Task: estimate the HISS result for interstitial H near the interface of SiO2 on GaN(1-100) (1.3 Å into the GaN from interface 2, bonded to 1 N at charge +1, bonded to 3 Ga at charge -1, Fermi level at the VBM of GaN, against H2 molecules) (remark: one site in one model; not checked against measurements).
Answer: E_form(q = +1) -1.51 eV

Task: estimate the PBEsol on HSE06 geometries result for substitutional Cr on the Si site in zincblende Si0.5Ge0.5 in F-43m, #216 (an ordered alloy, charge 0, spin 1, about Td symmetry, nucleus: Ge with 3 Si at 2.39 Å and 1 Cr at 2.48 Å, 2.48 Å from the atom with the most spin, mean of 4 alike) (remark: may be spin-contaminated).
Answer: spin density integrated over the atom's Voronoi cell -0.091 electrons

Q: What does LAK on r2SCAN geometries give for an In atom (bonded to 6 O; 3.55 Å from the defect) at an O vacancy (charge +2; the missing O was bonded to 2 In and 2 Zn; nearest metals In at 2.4 Å, In at 2.7 Å, Zn at 2.7 Å, Zn at 2.7 Å and Zn at 2.7 Å) in amorphous ternary oxide containing indium and zinc in a mole ratio of 1 to 1 (remark: such values missed their lab check, which had only other elements; a learned potential made the glass)?
A: The ¹¹⁵In NQCC (C_Q) is -203 MHz.

Q: What does r2SCAN with semicore states give for an O atom (bonded to 4 In at 2.10 to 2.48 Å) in amorphous In2O3 (quenched sample no. 5, free of defects) (remark: such values missed their lab check; a learned potential made the glass)?
A: The C_Q(¹⁷O) is -2.96 MHz.

Task: estimate the harmonic transition-state theory on RPBE//rev-vdW-DF2 result for TaI(ads) → Ta(ads) + I(ads) on Al3Ta(110) (Al termination) with 17.2 Al nm⁻² preadsorbed (simulation cell of 1.4 nm² in the surface plane) (remark: the surface itself rearranges; an adsorbed state may be short-lived; the barrier may be far too high, as the path may not begin at the reactant's lowest pose; only an estimate, as no saddle converged).
Answer: decadic logarithm of the forward rate coefficient in s⁻¹ at 200 °C 3.3, decadic logarithm of the forward rate coefficient in s⁻¹ at 300 °C 5.0 and decadic logarithm of the forward rate coefficient in s⁻¹ at 400 °C 6.3

Task: estimate the DFT (r2SCAN) result for (10-10) cleavage through a layer of interstitial B in tantalum nitride in P-6m2, #187 (WC-type structure, 2.95 B per nm² or 1 per 4 primitive cells of the plane, neutral cell, cut between atomic planes 1.70 Å apart, with N outermost on one side and Ta on the other, with B in the crystal before cleaving) (remark: r2SCAN probably overstates the clean faces' magnetism).
Answer: QTAIM atomic charge q(B) 0.26 e, shortest B-N interatomic distance 1.322 Å and out-of-plane expansion at the sheet 0.29 Å

Task: estimate the transition-state theory with Eckart tunneling on PW6B95-D3(BJ)//ωB97X-D3(BJ) result for vapor-phase H2S addition to WOCl4 producing W(OH)(SH)Cl4 (remark: not checked against measurements; may be far slower at low pressure).
Answer: log10 k at 100 °C (high-pressure limit, k in cm³ molecule⁻¹ s⁻¹) -27.8, log10 k at 200 °C (high-pressure limit, k in cm³ molecule⁻¹ s⁻¹) -24.9, log10 k at 300 °C (high-pressure limit, k in cm³ molecule⁻¹ s⁻¹) -22.9 and log10 k at 400 °C (high-pressure limit, k in cm³ molecule⁻¹ s⁻¹) -21.4

Q: What does harmonic transition-state theory on optB88-vdW//rev-vdW-DF2 give for CH3CH2I* → C2H5* + I* on Cu(111) (remark: the same calculation in rev-vdW-DF2 missed its lab check on barriers; a structure isn't fully relaxed)?
A: The decadic logarithm of the forward rate coefficient in s⁻¹ at 200 °C is 10.3, the decadic logarithm of the forward rate coefficient in s⁻¹ at 300 °C is 10.9, the decadic logarithm of the forward rate coefficient in s⁻¹ at 400 °C is 11.3, the common logarithm of the rate constant of the back reaction in s⁻¹ per site, at 300 °C and unit coverages is 5.0 and the log10 of the reaction probability per incident gas molecule at 300 °C is -0.1.

Task: estimate the ωB97M-V//r2SCAN+rVV10 result for Hf(NMe2)4 adsorbed on bare tetragonal SrTiO3(001), SrO-ended (coverage 0.83 per nm², intact) (remark: not checked against measurements; the real surface's reconstruction is left out).
Answer: Ead (negative values indicate attraction to the surface) -3.21 eV

Q: What does PBEsol ΔSCF on r2SCAN+rVV10 geometries give for a surface Zr atom (bonded to 6 O, and to N of the adsorbate; 1.4 Å below the adsorbate-free surface's top heavy atom) beside intact adsorbed Zr(NMe2)4 on surface-hydroxylated m-ZrO2(-111) (4.5 OH_br/nm²) (surface concentration Γ = 0.75 nm⁻²) (remark: its lab check passed, but had no case like this; its calibration, in a metal, may not carry over; a bond of the surface opens; less sure for a transition metal in a compound)?
A: The binding energy Eb of the zirconium 3d5/2 level with respect to the vacuum level of the surface without adsorbates (calibrated to one measured line) is 185.69 eV.

Task: estimate the r2SCAN on HSE06 geometries result for an interstitial Pt atom in wurtzite gallium nitride in P63mc, #186 (charge +3, spin 1/2, about C1 symmetry, nucleus: Ga with 4 N at 1.82 to 2.22 Å, 1 Pt at 2.40 Å and 2 Ga at 2.63 to 2.73 Å, 2.4 Å from the atom with the most spin) (remark: this charge is never the stable one).
Answer: ⁶⁹Ga quadrupolar coupling constant CQ -57.1 MHz and spin density integrated over the atom's Voronoi cell -0.004 electrons

Q: What does DFT (r2SCAN) give for Co substituting for Ni at the coincidence interface of NiAl(110) with Ta-terminated WC-type TaN(0001) (one solute atom per 1.51 nm², matched at 13:20 surface cells, rotated by 16.1°, TaN strained by 1.5% and -0.6%) (remark: not checked against measurements; an idealized interface, with no sites tried inside the TaN; the host has moments that may be an artifact; its electronic state is unsure; the conductor would break within itself first)?
A: The bulk-to-free-surface segregation energy of a substitutional solute, bulk NiAl to NiAl fracture surface (negative ⇒ segregation favoured) is 0.01 eV.